First-principles data

GGA-PBEsol gives the band of the symmetric Si-C stretch of CH3 bonded to Si (one mode per cell) at the reacting site after the step O-H* + SiMe3(NEt2) → O-SiMe2(NEt2)* + CH4 on α-cristobalite SiO2(101) with 4.9 single silanols per nm² (1.6 nm² cell) (remark: not checked against measurements; the product may have lower forms; less sure, as it couples to atoms that were held; rough, from few k-points) an IR intensity per cell summed over both in-plane directions of 16 km/mol.
r2SCAN+rVV10 predicts that the band of the Si-N stretch of NH2 bonded to Si (3 modes per cell) at the reacting site before the step N-H* + SiMe3(NMe2) → N-SiMe3* + HNMe2 on Si(100)-2×1 saturated with one NH2 and one H per dimer (NH2 groups aligned on one side of the row) (1.2 nm² cell) (remark: not checked against measurements) has an out-of-plane IR intensity per cell of 36 km/mol.